First-principles data

Sc substituting for Nb (3-fold site) in GaNb3C2 (No. 194) (1 out of 24) was studied in TM, where its DOS within ~0.4 eV of EF equals 0.332 states/eV per atom.

Within HSE06, LaFe2 (Fd-3m) is found to have a DOS within ~0.4 eV of EF of 0.644 states/eV per atom, a spin polarisation in the vicinity of the Fermi level of -24.96 % and a largest single-site spin moment (m_max) of 2.963 μ_B.

The (101) surface of PdFeOTe (P4/nmm) (3.5 Å film) was studied in PBEsol (remark: doubtful: the cells may differ in a second way, such as a distortion that only some of them made, so their differences needn't come from the stated change), where its average nearest-neighbour interatomic distance equals 2.201 Å.

Within SCAN+rVV10, the (001) face of InMgCa (No. 62) (8.7 Å thick) is found to have a DOS within ~0.2 eV of EF of 0.874 states/eV per atom.